Simulation summary

At the ωB97M-V//ωB97X-D3(BJ) level, the gas-phase ligand exchange TaH3Cp2 + AlH3 → TaH4Cp + AlH2Cp shows a Eckart tunneling factor at the highest transition state (100 °C) of 1, a Eckart tunneling factor at the highest transition state (200 °C) of 1, a Eckart tunneling factor at the highest transition state (300 °C) of 1 and a Eckart tunneling factor at the highest transition state (400 °C) of 1. According to ωB97M-V//ωB97X-D3(BJ), the homogeneous gas reaction Al(CH3)2Cl + F → Al(CH2)(CH3)Cl + HF (abstraction by F) has a Eckart tunneling factor at the highest transition state (100 °C) of 1, a Eckart tunneling factor at the highest transition state (200 °C) of 1, a Eckart tunneling factor at the highest transition state (300 °C) of 1 and a Eckart tunneling factor at the highest transition state (400 °C) of 1. According to ωB97M-V//ωB97X-D3(BJ) (ωB97X-V for some structures), the homogeneous gas reaction in which ReCl5 and Zn(C2H5)2 swap ligands to yield Re(C2H5)Cl4 and Zn(C2H5)Cl has a Eckart tunneling factor at the highest transition state (100 °C) of 1, a Eckart tunneling factor at the highest transition state (200 °C) of 1, a Eckart tunneling factor at the highest transition state (300 °C) of 1 and a Eckart tunneling factor at the highest transition state (400 °C) of 1. At the ωB97M-V//ωB97X-D3(BJ) level, the gas-phase insertion MoH2(EtCp)2 + SiF2 → MoH(SiHF2)(EtCp)2 shows a Eckart tunneling factor at the highest transition state (100 °C) of 1.2, a Eckart tunneling factor at the highest transition state (200 °C) of 1.1, a Eckart tunneling factor at the highest transition state (300 °C) of 1.1 and a Eckart tunneling factor at the highest transition state (400 °C) of 1.